{"formula": "tetragonal NiTaF6", "sg": "P4/mmm", "case": "ordered P4/mmm structure with 67% unlike-atom pairs", "xc": "r2SCAN", "net magnetic moment [μB/atom]": 0.36}
{"formula": "tetragonal Zr4PtCu", "sg": "I422", "xc": "MACE-MPA-0 (machine-learned potential)", "formation energy [eV/atom]": -0.45}
{"formula": "monoclinic CrRu2Ir6", "sg": "C2/m", "case": "(001) in-plane biaxial strain of +1.6%, no out-of-plane cell relaxation", "xc": "LDA", "density of states within about 0.2 eV of the Fermi level [states/eV per atom]": 0.967}
{"formula": "Pb4SnSTe4", "sg": "I4/mmm", "xc": "HSE06", "computed smallest direct gap [eV]": 0.655}